Simulation summary

Within rev-vdW-DF2, the band of the antisymmetric Mo-O stretch of O bonded to Mo and Ni (one mode per cell) at the reacting site after the step MoO2Cl2 → MoO2Cl* + Cl* on Ni(111) with no preadsorbed species (lateral cell size 0.8 nm²) (remark: such values missed their lab check in r2SCAN+rVV10; the product may have lower forms) is found to have a harmonic frequency ω of 786 cm-1.
ZrO₂ + 6.25 at.% La + 6.25 at.% Nb (cation basis), orthorhombic Pbca, antipolar (εxx = εyy = 0% referred to the polar phase's (001) plane, this phase's own lowest-energy orientation, one SQS realization, Zr₂₈La₂Nb₂O₆₄) was studied in r2SCAN (remark: not checked against measurements), where its film energy relative to the polar orthorhombic phase (Pca2_1) film equals -5.8 meV per formula unit.
Rh replacing Y in yttrium aluminum garnet (Y₃Al₅O₁₂) was studied in HSE06 (remark: a charge may not be stable; a further charge may be stable), where its highest stable defect charge state equals 2 e.
The reaction Sc* + F* + HBr(g) → ScBr* + HF(g) at a top Sc atom (originally bonded to 6 F) on sixfold-coordinated site on ScF₃(100) (lateral cell area of 1.62 nm²) was studied in RPBE//r²SCAN+rVV10 (remark: not checked against measurements), where its reaction energy for uptake of the ligand equals 0.28 eV.
MoO₂* → MoO* + O* on Si-terminated Mo₃Si(110) with 14.8 Si/nm² preadsorbed (simulation cell of 1.35 nm² in the surface plane) was studied in optB88-vdW//rev-vdW-DF2 (remark: the same calculation in rev-vdW-DF2 missed its lab check on clean surfaces' barriers; the surface itself rearranges; an adsorbed state may be short-lived; the layer has a lower arrangement that the search missed; the saddle has no imaginary mode on a rigid slab; a lower path, on which other bonds change too, may exist; the barrier may be too low, as DFT didn't follow the whole path), where its Ea of the reverse step, with the products adsorbed apart as the reference equals 1.50 eV.
a Si dangling bond (backed by three C) with added OH near the interface of nitrided SiO2 on the polar faces of 4H-SiC (0.7 Å into the 4H-SiC from interface 1, the Si face, (0001), of 4H-SiC against nitrided SiO2) was studied in r2SCAN (remark: one site in one model; the site was built around H, so may be tight; a lower structure may be missing; its depth differs with its charge; not checked against measurements), where its passivation reaction energy (negative if exothermic) exchanging atoms with O2 molecules and H2 molecules (Fermi level at mid-gap of 4H-SiC) equals -5.02 eV and its passivation energy E_pass (H₂O in, 1/2 H₂ out, negative = exothermic) at midgap Fermi level of 4H-SiC equals -2.54 eV.
Within r2SCAN, C replacing Al next to an Al-site vacancy in α-Al₂O₃ (No. 167) (charge +2, C1 but nearly C3 symmetry, local vibrational mode: the highest of 3) (remark: its lab check passed, but had no case like this; the ground state's spin is unsure; a nearby empty level may soften the modes too much) is found to have a harmonic vibrational frequency shift on substituting ¹³C for the defect's ¹²C of -42.5 cm-1 and a ¹⁶O → ¹⁸O isotope shift of the harmonic frequency for an O atom 1.29 Å from the defect C atom of -13.2 cm-1.
An O atom (bonded to 2 In and 2 Zn at 1.90 to 2.29 Å) in amorphous In-Ga-Zn-O (In:Ga:Zn = 1:1:2) (sample 8, generated by quenching, no defect introduced) was studied in r2SCAN (remark: such values missed their lab check; a learned potential made the glass), where its ¹⁷O C_Q equals 2.08 MHz and its quadrupolar asymmetry parameter ηQ equals 0.48.
Within HSE06 ΔSCF on r²SCAN geometries, S replacing C next to a N interstitial defect in 4H-SiC (4H polytype, charge -1, on the C site with 4 Si at 1.88 to 1.90 Å, atom: Si with 1 N at 1.76 Å, 3 C at 1.89 to 1.96 Å and 1 S at 2.27 Å, 1.8 Å from the defect) (remark: such values missed their lab check; the frozen core may make Si's shifts 10 to 20% too large) is found to have a Si 2p XPS chemical shift vs. the equivalent site in the defect-free crystal of -0.37 eV and a Si 2p binding energy minus its site-averaged value in the defect-free lattice of -0.38 eV.
Within HISS, Ni on Ti's site in rutile TiO2 (P42/mnm) (net spin 2 μB at charge +2 and 1 μB at charge +1) (remark: the same atoms are lower as another defect; the spin is unsure; one charge is never the lowest (negative U); depends on the cell's size; the host also self-traps holes; such barriers missed their lab check, and real ones can be far lower) is found to have a classical barrier for hole capture at charge state +1 (configuration-coordinate diagram) of 0.03 eV and a hole capture barrier from Marcus theory (initial charge state +1) of 0.02 eV.
aqueous-phase acidic hydrolysis of the silicon–nitrogen bond by H₃O⁺ in silicon nitride modeled as the SiF₃-NHSi(OH)₃ cluster (plus 3 explicit H2O, etchant conc. 1 M, proceeding associatively) was studied in PBE0-D3(BJ)/SMD//B3LYP-D4 (remark: this method missed its lab check; the change with temperature is unreliable; ωB97M-V's Si-N barriers are far below those from measured etch rates), where its common logarithm of the transition-state theory (TST) rate per bond per second in 1 molar etchant at 80 °C equals 3.1 and its common logarithm of the transition-state theory (TST) rate per bond per second in 1 molar etchant at 160 °C equals 2.8.
Within PBE0-D3(BJ)//ωB97X-D3(BJ), the gas-phase dissociative ionization e⁻ + NbF5(py) → NbF5 + pyridine⁺ + 2 e⁻ (py: pyridine) (remark: not checked against measurements) is found to have a 0 K thermochemical threshold energy of 10.19 eV.
Within RPBE at r²SCAN's lattice, Al on C's site next to interstitial C in C (Fd-3m) (charge -2, Cs symmetry) (remark: the defect has a further local mode, which wasn't calculated) is found to have a carbon–carbon bond distance (shortest in the defect centre) of 1.328 Å.
Within HSE06 ΔSCF on r²SCAN geometries, a Zr-site vacancy next to a H interstitial defect in zircon (ZrSiO₄) (charge -3, atom: O with 1 H at 0.98 Å, 1 Si at 1.64 Å and 1 Zr at 2.27 Å, 1.0 Å from the defect) (remark: such values missed their lab check) is found to have an O 1s binding energy shift with respect to the pristine bulk of 1.01 eV.
Na segregated at the Σ5 (310)[001] symmetric tilt grain boundary in fcc Cu (area per solute atom of 0.81 nm²) was studied in r2SCAN (remark: not checked against measurements), where its E(solute at its as-cleaved free-surface site) − E(solute on a substitutional site in bulk Cu) equals -2.24 eV.
A vacancy of O next to a vacancy of O in α-quartz SiO2 (P3221) (net spin 1 μB at charge +1 and 0 μB at charge 0, in a metastable form at charge +1) was studied in HISS (remark: one charge is never the lowest (negative U); the carrier changes its orbital on the way; from an extrapolated curve; such barriers missed their lab check, and real ones can be far lower), where its classical activation energy for electron capture at charge +1, from the CC diagram equals 2.29 eV and its classical barrier for hole capture at charge state 0 (configuration-coordinate diagram) equals 0.02 eV.
Within r2SCAN, a free-standing 1.12 nm thick (100) film of PdSi (Pnma) (16 atomic layers, both faces Si-terminated and cut 0.97 Å above the next Pd layer, 300 K, current along [001]) (remark: not checked against measurements) is found to have a width-normalized ballistic conductance at ΔEF = -0.2 eV of 3.52 G₀/nm, a width-normalized ballistic conductance at ΔEF = -0.1 eV of 4.44 G₀/nm, a width-normalized ballistic conductance at ΔEF = +0.1 eV of 6.33 G₀/nm and a width-normalized ballistic conductance at ΔEF = +0.2 eV of 6.62 G₀/nm.
The recoil ejection of NH3 from the surface of AlN(0001), with NH2 on three in four of the top Al atoms and NH3 on the rest (kick along the outward normal to the group NH3 as a whole, which has 1 N-Al bond to the surface and whose N lies 0.61 Å below the highest atom, 1.00 nm² cell at 0 K) was studied in r²SCAN molecular dynamics (remark: not checked against measurements), where its estimated kinetic energy of outward center-of-mass motion of escaped NH₃ for a recoil of 2.762 eV equals 0.16 eV, its estimated kinetic energy of outward center-of-mass motion of escaped NH₃ for a recoil of 2.924 eV equals 0.23 eV and its estimated kinetic energy of outward center-of-mass motion of escaped NH₃ for a recoil of 3.74 eV equals 1.08 eV.
Within r2SCAN, In1 N1 (No. 186) (wurtzite, (0001)[11̄00] shear, all other stress components relaxed) is found to have an In-N bond length (most elongated bond of this type) under a shear strain of 35% of 2.262 Å, an In-N bond length (most elongated bond of this type) under a shear strain of 36.8% of 2.280 Å and an In-N bond length (most elongated bond of this type) under a shear strain of 38.5% of 2.319 Å.
the dissociation of adsorbed SiBrI₃ into adsorbed SiI₃ and Br on Si/Ti-terminated C54 TiSi₂(131) (a < b < c setting) was studied in harmonic transition-state theory on optB88-vdW//rev-vdW-DF2 (remark: the same calculation in rev-vdW-DF2 missed its lab check on barriers; it probably has a faster way to split; only an estimate, as no saddle converged; a reactant or product has no intact minimum), where its log10(k_rev/s⁻¹) at 300 °C, per site at unit coverages equals -0.4.
Within r2SCAN, interstitial hydrogen near the interface between amorphous La₂O₃ and the underlying amorphous SiO₂ (on the a-SiO₂ side, 4.2 Å from interface 1, bonds: 1 O at charge +1, 1 Si at charge -1, Fermi level at the valence band maximum of a-La₂O₃, chemical potential from H₂ molecules) (remark: one site in one model; not converged with the cell's size; its depth differs with its charge; not checked against measurements) is found to have a formation energy of the defect with charge q = +1 of -1.36 eV.
the transition state for diffusion of Cl into the Si/Ti-terminated Ti5Si3(0001) surface (2.1 Cl atoms/nm², between its most stable site up to 2.15 Å deep and that 2.15 to 4.3 Å deep) was studied in rev-vdW-DF2, where its z(Cl) − z(top atoms of clean surface) equals -2.54 Å, its minimum Cl–Ti interatomic distance equals 2.21 Å and its partial charge on Cl from Bader analysis equals -0.95 e.
Within r²SCAN+rVV10, (Mg, Si) co-doped layered hexagonal AlN with 16.7% Mg and 16.7% Si on the cation sites, layers held flat (on a wurtzite-phase (0001) template at +2% epitaxial strain, single quasirandom Al₃₂Mg₈Si₈N₄₈ supercell) is found to have an Al effective coordination number of 3.9, a d_mean(Al), bond length of 1.874 Å, a Mg effective coordination number of 4.4, a d_mean(Mg), bond length of 2.005 Å, a Si effective coordination number of 3.6 and a d_mean(Si), bond length of 1.757 Å.
Within r²SCAN+rVV10, a short-circuited TiN(111)/Al₀.₆₇Sc₀.₃₃N(0001)/TiN(111) capacitor with a wurtzite film and Ti-terminated electrodes (8 cation planes thick, ordered alloy with zigzag chains of the rarer cation, rock-salt TiN strained to fit the film, abrupt single-domain model, with Nb in place of the metal of the electrode's first plane at its top interface, polarized toward the top interface, planes counted from the interface that the polarization points away from) (remark: not checked against measurements; the electrode is strained by up to 5.6%) is found to have a local cation–anion polar displacement normal to the interface at cation plane 7 of 0.53 Å and a local cation–anion polar displacement normal to the interface at cation plane 8 of 0.57 Å.